La7In [Fm-3m] by r²SCAN → CIE L* 89, a* coordinate in CIELAB color space -3, b* coordinate in CIELAB colour space 4, C* 5
Sr2Mg3Zn4 [Cmce] by r²SCAN → CIE L* 88, a* coordinate in CIELAB color space 0.00, b* coordinate in CIELAB colour space 6, C* 6